formula, symmetry, functional, result
Ir₃Rh₃Ta₂VZn₃, "Imm2, no. 44", DFT-r2SCAN, mean bond length at the V site for 12-fold coordination 2.709 angstrom
NbV2Al3, C2/m, DFT-r2SCAN, mean bond length at the V site for 12-fold coordination 2.759 angstrom; mean bond length at the Nb site for 12-fold coordination 2.791 angstrom